amorphous InGaZnO4, O atom (bonded to 2 In and 2 Zn; 2.65 Å from the defect) at interstitial H (charge -1; as a hydroxyl; nearest metals In at 2.6 Å, Zn at 2.6 Å, Ga at 2.7 Å, In at 2.7 Å and In at 2.7 Å) by r²SCAN (remark: not checked against measurements; a learned potential made the glass; metals trap two of the electrons, and in HSE06 such forms are almost never as stable as charge +1; without the cell's charged background, about 0.2 eV higher per unit of positive charge; with the core hole its sign may differ) -> initial-state O 1s core-level binding energy shift relative to the O average in the defect-free film 0.11 eV, O 1s binding energy shift in the initial-state approximation, relative to the same atom without the defect -0.34 eV